Formula; Space group; System; Method; Remark; Result
HfTi4NbN6; P4mm, no. 99; substitutional Pb on the Hf site, 1 out of 4; DFT (PBEsol); -; substitution energy 7.46 eV
MgZn3Si2O8; C2, no. 5; neutral Zn vacancy (site 2 of 2), 28-atom supercell; revTPSS; -; "net spin moment of the cell 2 μB; largest spin moment on one atom 0.271 μB"
SrCu3Ge2; P6_3/mmc, no. 194; neutral Sr self-interstitial, 36-atom supercell; r2SCAN+SOC; -; density of states within about 0.4 eV of the Fermi level 0.367 states/eV per atom
Np2Pd2In; P4/mbm, no. 127; substitutional Ga on the In site, 1 out of 6; PET-OMat-S (machine-learned potential); not the ground state; substitution energy 0.05 eV
Hf4NbC2N3; Cm, no. 8; -; DFT (PBEsol); -; density of states within about 0.4 eV of the Fermi level 0.284 states/eV per atom
FeCr2Se4(110) surface; C2/m, no. 12; 6.8 Å thick film; DFT (r2SCAN); doubtful: it includes the strain energy of another functional's geometry; surface energy 0.68 J/m2
Zr2CoGe; P21/m; (001) surface, 20.6 Å film; hybrid DFT (HSE06); -; density of states within about 0.2 eV of the Fermi level 0.620 states/eV per atom
HgZn2Te3(010) surface; Cc, no. 9; 13.2 Å thick film; DFT (r2SCAN); -; calculated smallest direct gap 1.464 eV
TiTaAlN; P-6m2; (11-20) surface, 6.0 Å film; DFT (r2SCAN); -; surface energy 2.39 J/m2
Sb2SeTe2; C2/m, no. 12; 2D form, 1-layer; SevenNet-l3i5+D3(BJ) (machine-learned potential); -; cleavage energy 0.43 J/m2
Cu5Al; P3m1; -; DFT (r2SCAN); -; "lattice constant a 2.608 Å; lattice constant c 24.59 Å"
BaPt2InSn(010) surface; P2_1/m, no. 11; 9.3 Å thick film; DFT (PBEsol); -; surface energy 0.85 J/m2